Computed values

formula  system  method  remark  result
gas-phase dissociative ionization e⁻ + RuMeF → RuMe⁺ + F + 2 e⁻  -  B2GP-PLYP-D3(BJ)//ωB97X-D3(BJ)  not checked against measurements; a ground state's spin is unsure  thermochemical threshold at 0 K 11.96 eV
vacancy-compensated Ga-doped Hf0.5Zr0.5O2 in the antipolar Pbca structure, 6.25% Ga on cation sites, 1.56% V_O on O sites  polar-phase (001) in-plane lattice, ε_∥ = -3%, this phase in its lowest-energy epitaxial orientation, single quasirandom Hf15Zr15Ga2O63 supercell  r2SCAN+rVV10  not checked against measurements  energy relative to the polar orthorhombic Pca2_1 film -73.6 meV per formula unit